DFT results

formula & space group & case & functional & remark & result & experiment \\
\hline
Al5Ni4Pt & P4/mmm, #123 & - & r2SCAN meta-GGA & - & D(E) averaged from about 0.2 eV below to about 0.2 eV above EF 0.397 states/eV per atom & - \\
MoHfN2 & Pnnm, #58 & - & DFT (PBEsol) & - & D(E) averaged from about 0.2 eV below to about 0.2 eV above EF 0.416 states/eV per atom; G_VRH 190.3 GPa; E_VRH 474.2 GPa; Hill-averaged Poisson ratio 0.246; longitudinal wave velocity of the polycrystalline aggregate 6.946 km/s; aggregate shear-wave velocity VS 4.033 km/s & - \\
rock-salt TiN & Fm-3m & - & r2SCAN meta-GGA & - & D(E) averaged from about 0.2 eV below to about 0.2 eV above EF 0.407 states/eV per atom; Fermi-surface average of vF 7.308 10⁵ m/s; G_VRH 197.8 GPa; E_VRH 485.0 GPa; C11 611.0 GPa; C12 136.6 GPa & shear modulus = 210 GPa (polycrystal, 298 K), Young's modulus = 450 GPa (298 K), C11 = 625 GPa (cubic), C12 = 165 GPa (cubic) \\
Ag2Au2Ca & I4/mmm, #139 & - & MS-B86bl & - & D(E) averaged from about 0.2 eV below to about 0.2 eV above EF 0.352 states/eV per atom & - \\
Ni4RhFe & Amm2, #38 & - & r2SCAN meta-GGA & - & D(E) averaged from about 0.2 eV below to about 0.2 eV above EF 0.765 states/eV per atom; spin polarization P close to the Fermi level -66.95 %; largest on-site spin moment 3.176 Bohr magnetons & - \\
PdSe & P42/mmc, #131 & - & DFT (PBEsol) & - & D(E) averaged from about 0.2 eV below to about 0.2 eV above EF 0.365 states/eV per atom; Fermi-surface average of vF 2.408 10⁵ m/s & - \\
SnHfS2Te2 & P3m1, #156 & +2% uniaxial deformation along [11-20] & HISS & - & D(E) averaged from about 0.2 eV below to about 0.2 eV above EF 0.081 states/eV per atom & - \\
Ga2Ir2Gd & I4/mmm, #139 & - & DFT (PBEsol) & - & D(E) averaged from about 0.2 eV below to about 0.2 eV above EF 0.529 states/eV per atom; spin polarization P close to the Fermi level -13.04 %; largest on-site spin moment 7.024 Bohr magnetons & - \\
Y2TeS & R3m, #160 & - & DFT (PBEsol) & doubtful: the average over energy may be far from the value at the Fermi level itself, and can even change the other way & D(E) averaged from about 0.2 eV below to about 0.2 eV above EF 0.175 states/eV per atom & - \\
TiMoSiGe3 & C2, #5 & (010) in-plane biaxial strain of -1.5% & DFT (PBEsol) & - & D(E) averaged from about 0.2 eV below to about 0.2 eV above EF 0.437 states/eV per atom; average in-plane stress (σxx + σyy)/2 (tensile > 0) -5.814 GPa & - \\
Pd2HfMg & Fm-3m, #225 & (111) in-plane biaxial strain of +1% & r²SCAN-L & - & D(E) averaged from about 0.2 eV below to about 0.2 eV above EF 0.587 states/eV per atom; Fermi-surface average of vF 5.988 10⁵ m/s; energy relative to the unstrained structure 2.038 meV/atom; average in-plane stress (σxx + σyy)/2 (tensile > 0) 2.013 GPa & - \\
ZrTi3Cu4 & P4mm & - & WC & - & D(E) averaged from about 0.2 eV below to about 0.2 eV above EF 0.640 states/eV per atom & - \\
V2Nb2TaN5 & P3m1, #156 & - & BEEF-vdW & - & D(E) averaged from about 0.2 eV below to about 0.2 eV above EF 0.139 states/eV per atom & - \\
InAuCo2 & P4/mmm, #123 & - & DFT-LDA & - & D(E) averaged from about 0.2 eV below to about 0.2 eV above EF 1.123 states/eV per atom; Fermi-surface average of vF 2.051 10⁵ m/s; spin polarization P close to the Fermi level -66.72 %; largest on-site spin moment 0.894 Bohr magnetons & - \\
MoWNb2 & P4/mmm, #123 & - & HSE06 hybrid DFT & - & D(E) averaged from about 0.2 eV below to about 0.2 eV above EF 0.584 states/eV per atom; Fermi-surface average of vF 7.160 10⁵ m/s & - \\
AlTi2C & R-3m, #166 & - & rev-vdW-DF2 & - & D(E) averaged from about 0.2 eV below to about 0.2 eV above EF 0.365 states/eV per atom; Fermi-surface average of vF 3.862 10⁵ m/s; total energy with respect to the P63/mmc structure 41.01 meV/atom & - \\
Tl4SbPBi2 & I-4, #82 & - & r²SCAN+SOC & - & D(E) averaged from about 0.2 eV below to about 0.2 eV above EF 0.141 states/eV per atom & - \\
CuCo2Nb3 & P-3m1, #164 & uniaxial [11-20] strain of +2%, laterally clamped & HISS & - & D(E) averaged from about 0.2 eV below to about 0.2 eV above EF 0.495 states/eV per atom; energy relative to the unstrained structure 5.934 meV/atom; uniaxial tensile stress (negative in compression) 6.637 GPa & - \\
Rh2W & Immm, #71 & - & r2SCAN meta-GGA & - & D(E) averaged from about 0.2 eV below to about 0.2 eV above EF 0.909 states/eV per atom; Fermi-surface average of vF 4.211 10⁵ m/s; orientationally averaged unscreened plasma frequency 6.454 eV; ⟨ρλ⟩ (orientational average) 6.785 10⁻¹⁶ Ω m² & - \\
CoO & P42/mmc & - & PBEsol+SOC & - & D(E) averaged from about 0.2 eV below to about 0.2 eV above EF 1.107 states/eV per atom; largest on-site spin moment 0.412 Bohr magnetons; maximum absolute m_orb over all atomic sites 0.053 Bohr magnetons & CoO (rock salt, Fm-3m): ordered moment = 3.8 μB (for Co) \\
Sr2SiAl7 & P-4m2, #115 & - & DFT-LDA & - & D(E) averaged from about 0.2 eV below to about 0.2 eV above EF 0.306 states/eV per atom & - \\
Pt2Te & P63/mmc & +3% uniaxial strain along [1-100] & r2SCAN meta-GGA & - & D(E) averaged from about 0.2 eV below to about 0.2 eV above EF 0.477 states/eV per atom; energy relative to the unstrained structure 5.433 meV/atom; uniaxial tensile stress (negative in compression) 3.019 GPa & - \\
Bi4Pb2ZnCd & I-4, #82 & - & r2SCAN meta-GGA & - & D(E) averaged from about 0.2 eV below to about 0.2 eV above EF 0.177 states/eV per atom & - \\
Mn2N & P63/mmc, #194 & (0001) in-plane biaxial strain of +2.4% & DFT (PBEsol) & - & D(E) averaged from about 0.2 eV below to about 0.2 eV above EF 0.799 states/eV per atom; energy relative to the unstrained structure 19.42 meV/atom; average in-plane stress (σxx + σyy)/2 (tensile > 0) 14.93 GPa & - \\